* PON (phosphoryl nitride) in I212121: mBJ calculated E_g (mBJ) 6.93 eV
* Zn25Be2S26 in Imm2: mBJ calculated E_g (mBJ) 2.71 eV